Computed values

When the Te_{P} defect (4-fold site) in BaCu2P2 (space group Cmme) (1 in 12) is calculated with PBEsol (remark: doubtful: it relaxed to a cell whose proportions differ from the given one's by over 8%), the density of states within about 0.4 eV of the Fermi level is 0.343 states/eV per atom.

When a neutral Sc-on-La antisite in LaScNi4 (space group F-43m) (24-atom cell) is calculated with r2SCAN+rVV10, the density of states within about 0.4 eV of the Fermi level is 0.697 states/eV per atom.

We ran SOGGA on the neutral Vac_{Te} defect (site 4 of 4) in In5GaTe4Se2 (space group P3m1) (36-atom cell) and found that its density of states within about 0.4 eV of the Fermi level is 0.373 states/eV per atom.

We ran HSE06 on Ir4In3Sn3 (space group P2/m) and found that its density of states within about 0.4 eV of the Fermi level is 0.279 states/eV per atom.